DFT results

delafossite LaCuO2 (R-3m) by r2SCAN+rVV10 → magnetic moment per atom 0.0 Bohr magnetons per atom